First-principles data

ωB97M-V/SMD//B3LYP-D4 with no outer waters predicts that [Ni(NO3)2(H2O)4](aq) (octahedral, triplet, ligand bound by 2 O; ligand, in any protonation state: nitrate) has a Ni-O(ligand) bond order (Wiberg) of 0.17, a min. Ni–O(aqua) Wiberg bond order (WBO) of 0.16 and a largest Ni–O(water) Wiberg bond index of 0.17. ωB97M-V/SMD//B3LYP-D4 with no outer waters gives [Ni(NO3)(OH)(H2O)4](aq) (octahedral, triplet, ligand bound by 1 O; ligand, in any protonation state: nitrate) a Ni-O(ligand) bond order (Wiberg) of 0.14, a Ni-OH bond order (Wiberg) of 0.29, a min. Ni–O(aqua) Wiberg bond order (WBO) of 0.15 and a largest Ni–O(water) Wiberg bond index of 0.16.